Computed values

As measured, HfC (phase not stated) has a mean surface energy of 2.13 J/m² (1723 K, multiphase equilibrium).
Task: estimate the LDA result for the (11-20) face of HfC (P63mc) (film thickness 3.8 Å) (remark: doubtful: it includes the strain energy of another functional's geometry).
Answer: surface formation energy 2.04 J/m^2

Task: estimate the PBEsol result for the (100) surface of InGaAlN3 (P21) (9.8 Å film).
Answer: EA 4.11 eV

Q: What does PBEsol give for the (110) face of beta-HgS (F-43m) (film thickness 8.4 Å)?
A: The EA is 4.83 eV.

Task: estimate the LDA result for a neutral missing Mo atom (VMo) in TaMoS3Se (P3m1) (24-site supercell, all Δμ = 0 relative to the elemental phases) (remark: doubtful: it includes the strain energy of another functional's geometry).
Answer: defect formation enthalpy ΔHf 6.85 eV

Experiment gives bulk In0.25Ga0.75Sb (alloy, F-43m) a band gap of 0.5 eV (polycrystal, 300 K, electrical and optical).
Q: What does PBE0 give for the (11-20) face of ordered In0.25Ga0.75Sb (R3m) (film thickness 11.2 Å)?
A: The calculated min. direct gap is 1.613 eV.

Q: What does PBEsol give for a neutral native K interstitial (K(i)) in K2Ag2SeTe (P4mm) (24 atoms per supercell)?
A: The greatest distance moved by any host atom is 0.404 Å.

Task: estimate the PET-OMat-S (machine-learned potential) result for a neutral W-on-Te antisite (WTe) (next to 3 Mo) in WMoSe2Te2 (P3m1) (24-site supercell, all Δμ = 0 relative to the elemental phases) (remark: doubtful: it includes the strain energy of another functional's geometry).
Answer: defect formation enthalpy ΔHf 4.44 eV

Q: What does PBEsol give for a neutral Mg-on-V antisite in MgV2O6 (C2/m) (27-atom cell, from the pure elements)?
A: The defect formation enthalpy ΔHf is 4.81 eV.